DFT results

NaLaO2 in I41/amd | HSE06 hybrid DFT | computed smallest direct gap: 4.63 eV
KLaW2O8 in P4/nnc | HSE06 hybrid DFT | computed smallest direct gap: 5.92 eV | ρ: 5.81 g/cm³ | decomposition energy (negative if stable): 18 meV/atom